3-layer stack of BN in Ab Ba Ab stacking, sites labeled bottom to top, uppercase for anions and lowercase for cations / DFT (LDA) (remark: not checked against measurements) / valence band maximum relative to the vacuum above -6.117 eV / conduction band minimum relative to the vacuum above -1.952 eV
AlN (aluminum nitride), B–H complex (B_Al–H_i), charge +1, Cs symmetry, atom: the defect's H, with 1 N as neighbours / DFT (r2SCAN) / on-site force constant (stiffest axis, with all other atoms held) 43.5 eV/Å² / on-site force constant (middle axis, with all other atoms held) 1.66 eV/Å² / on-site force constant (softest axis, with all other atoms held) 1.33 eV/Å² / harmonic zero-point energy with H less that with D 82 meV
acid dissociation [Al(C2H5NO2)(OH)(H2O)4]²⁺ ⇌ [Al(C2H4NO2)(OH)(H2O)3]⁺ + H2O + H⁺ in water, ligand, in any protonation state: glycinate / ωB97M-V/SMD//B3LYP-D4 with 12 explicit outer waters (remark: this method missed its lab check; the method's mean absolute error on like measurements is 1.6 log units) / pKa at 25 °C 1.3 / standard Gibbs energy of reaction at 25 °C 7.6 kJ/mol
originally bare (0001) face of alpha-Al2O3 after uptake of 0.7 HCl molecules per square nanometer, in-plane supercell area: 1.37 nm2 / r2SCAN+rVV10 / shift of the vacuum level from the unmodified surface (against the potential deep in the slab) 0.66 eV
aqueous-phase [Cu(C6H4N3)(H2O)4]+, square pyramidal, doublet, ligand bound by 1 ring N; ligand, in any protonation state: benzotriazole / B3LYP-D4/C-PCM with no outer waters / highest harmonic wavenumber 3835 cm-1
Hf0.5Zr0.5O2:(Sc,Ta) in the polar Pca2₁ phase, on 12.5% and 12.5% of cation sites respectively, fully relaxed, one Hf12Zr12Sc4Ta4O64 SQS, uniform shift-across (SA) switching path through Pbcm, O passing through the cation planes / r2SCAN+rVV10 / mean travel of the anions relative to the cations 0.691 Å / effective charge of an anion over its travel -2.03 e
elementary step CH3NC(CH3)O* + * → CH3C(O)NCH2* + H* on Ru(0001) / rev-vdW-DF2 (remark: not checked against measurements) / reaction energy (each species adsorbed separately) -0.33 eV
SiGe (F-43m) with 6.25% of the Ge atoms replaced by Sb (1.5×10²¹ cm⁻³), ordered alloy phase, periodic dopants in the neutral charge state, undoped r2SCAN lattice vectors, spin-orbit effects omitted / LAK on r2SCAN geometries (remark: not checked against measurements) / Fermi level above the conduction band edge (undoped host with as many electrons in rigid bands) 0.348 eV / density of states at the Fermi level (undoped host with as many electrons in rigid bands) 7e+21 per eV per cm³
Mg-substituted polar orthorhombic Hf0.5Zr0.5O2 with Mg on 3.12% of cation sites and 1.56% of the O sites vacant to compensate it, (001) epitaxial film, -2% biaxial strain, alloy modeled by one Zr16Hf15MgO63 SQS / r2SCAN+rVV10 (remark: not checked against measurements) / lattice constant a 5.137 Å / lattice constant b 4.937 Å / lattice constant c 5.142 Å
gas-phase dissociative electron attachment e⁻ + nHexNH2 → CH3CH2CH2CH2CH2CH2⁻ + NH2, parent molecule: hexylamine / PBE0-D3(BJ)//ωB97X-D3(BJ) (remark: not checked against measurements) / thermochemical threshold energy at 0 K 3.62 eV
beta-silicon nitride, C–vacancy complex (C_Si–v_N), Cs geometry, charge q = +1 / DFT (r2SCAN) / mean distance from C to 3 N neighbours (for the defect's C) 1.394 Å / net spin moment 0 μB
amorphous Ga-Zn oxide (Ga:Zn = 1:2), H atom (of a hydroxyl; nearest O at 1.020 and 1.59 Å; its O has Ga at 1.87 Å (which has 3 O), Zn at 2.03 Å (4 O), Zn at 2.15 Å (4 O)) at an O vacancy holding two H (charge +2; as one H on metal and a hydroxyl; the missing O was bonded to 2 Ga and 1 Zn; nearest metals Ga at 1.8 Å, Ga at 1.9 Å, Zn at 2.3 Å, Zn at 2.7 Å and Zn at 3.6 Å) / LAK on r2SCAN geometries (remark: such values missed their lab check, which had only other elements; a learned potential made the glass) / quadrupole coupling C_Q of ²H 0.149 MHz / field-gradient asymmetry η 0.10
bixbyite indium oxide, interstitial Fe atom (Fe_i), defect charge +3, spin moment 5 μ_B, concentration 1·10²⁰ cm⁻³, neglecting scattering by free electrons and holes / HSE06 (partly with r2SCAN force constants) + T-matrix and Boltzmann transport (remark: the same calculation in r2SCAN missed its lab check on dopants that give free carriers; the defect's scattering is probably a little low; leaves out scattering by the defect's spin or reorientation) / reduction of the lattice thermal conductivity at 300 K 46 % / added thermal resistivity at 300 K 67 m K/kW
C-doped Si (Fd-3m, 7.7×10²⁰ cm⁻³, 1.56 at.% substitutional C), without spin-orbit coupling, periodic arrangement of neutral dopant atoms, undoped bulk r2SCAN cell dimensions / TASK on r2SCAN geometries (remark: not checked against measurements) / shift of the valence band edge on doping (aligned at the host's cores) 0.000 eV / spectral weight kept by the valence band edge 96 % / share of the valence band edge on C 1.5 % / shift of the conduction band edge on doping (aligned at the host's cores) -0.008 eV / spectral weight kept by the conduction band edge 90 % / share of the conduction band edge on C 2.4 %
isolated neutral O–Sr diatomic system, energetically most favorable electronic state identified / scalar-relativistic r2SCAN / highest occupied orbital energy (1.6 Å apart) -3.61 eV
amorphous InGaZnO4 with a low mass density of 4.75 g cm⁻³, Zn atom (bonded to 4 O at 1.93 to 2.02 Å), quenched sample no. 3, free of defects / LAK on r2SCAN geometries (remark: such values missed their lab check; a learned potential made the glass) / quadrupole coupling C_Q of ⁶⁷Zn -16.3 MHz
hydroxylated (101) surface of α-cristobalite SiO2, 4.9 OH nm⁻², all single silanols, reaction O-AlEt2* + H2O → O-AlEt(OH)* + C2H6 (co-reactant's ligand exchange; following O-H* + AlEt3 → O-AlEt2* + C2H6; the grafted Al is bonded to one O and one OH of the surface), 1.63 nm² simulation cell / rev-vdW-DF2//r2SCAN+rVV10 (remark: not checked against measurements) / adsorption energy before reaction (negative if bound) -0.92 eV / reaction energy (from the separated reactants to the separated products) -1.10 eV / reaction energy (from the separated reactants to the separated products, at the best site found) -1.91 eV / reaction energy (from the separated reactants to the adsorbed products, before desorption) -1.36 eV / desorption energy of the gaseous product 0.26 eV
Na_Ba at the 180° (100) domain wall in tetragonal BaTiO3, SrTiO3-clamped a and b axes, net charge -1 on the defect, crystal coordinates (0, 0, 0) in the non-polar parent cell, defect density on the wall 1 per 65 Å², wall moving as a whole flat front / LDA on r2SCAN+rVV10 geometries (remark: not checked against measurements; may not be converged with the cell's length) / barrier for the same area of wall without the defect 0.350 eV
gas-phase reaction SnF4(NH3) → SnF4 + NH3 / a collision-limit estimate on ωB97M(2)//PBE0-D3(BJ) (remark: not checked against measurements) / log10 of an upper bound on the high-pressure rate constant in s⁻¹ (200 °C) 4.5 / log10 of an upper bound on the high-pressure rate constant in s⁻¹ (300 °C) 6.6 / log10 of an upper bound on the high-pressure rate constant in s⁻¹ (400 °C) 8.1
amorphous oxide with a metal composition of In:Ga:Zn = 2:1:1, O atom (bonded to 3 In and 1 Zn; 3.35 Å from the defect) at an O vacancy (charge 0; the missing O was bonded to 2 In, 1 Ga and 1 Zn; nearest metals Zn at 1.4 Å, In at 2.3 Å, In at 2.4 Å, Ga at 2.4 Å and Zn at 3.5 Å) / LAK on r2SCAN geometries (remark: such values missed their lab check; a learned potential made the glass; it may ionize in a larger cell; the sign means little, as η is near 1) / quadrupole coupling C_Q of ¹⁷O 2.34 MHz
aqueous-phase [Cu(C2H4NO2)(H2O)3]+, square pyramidal, doublet, ligand bound by 1 O on N and 1 carbonyl O, protonated at amide N; ligand, in any protonation state: acetohydroxamate / ωB97M-V/SMD//B3LYP-D4 with no outer waters / HOMO energy -9.008 eV / LUMO energy (may be a diffuse state) -0.591 eV / continuum solvation energy -296.7 kJ/mol / dipole moment (about the center of mass) 5.50 D
bare (110) face of molybdenum, H2 adsorbed on a full inhibitor layer of acetylacetone (enol) (bound by Hacac → C5H7O2* + ½ H2; 3.3 per nm²), 10 Pa gas pressure, 1.54 nm² cell / transition-state theory on rev-vdW-DF2//r2SCAN+rVV10 (remark: r2SCAN+rVV10 missed its lab check on layers' densities and losses) / log10 of the equilibrium fractional coverage by the intact molecule, ignoring reactions (250 °C) -6.9
N on O's site in amorphous In-Ga-Zn oxide (In:Ga:Zn = 10:1:1), at an O site originally bonded to In at 2.15 Å, In at 2.15 Å, In at 2.21 Å, In at 2.21 Å / DD-PBE0 (remark: a learned potential made the glass; not checked against measurements, and a related check on crystals missed; a single hole may be bound too weakly; one site in one model) / transition level below conduction band (+1/0) 1.25 eV / transition level below conduction band (0/-1) 1.35 eV / transition level above valence band (+1/0) 1.52 eV / transition level above valence band (0/-1) 1.41 eV
RuAl(110)/WC-type TaN(0001) CSL heterointerface (Ta-terminated TaN) with interstitial H, Γ = 1/1.51 atoms/nm², 6:10 interface supercell, twisted by 24.7°, TaN lattice strained 1.6% and -0.5% / DFT-PBEsol (remark: the same calculation in r2SCAN missed its lab check; an idealized interface, with no sites tried inside the TaN; the conductor would break within itself first) / Rice-Wang change in the work of separation per solute atom (negative if embrittling) (solute on the TaN fracture surface) -1.24 eV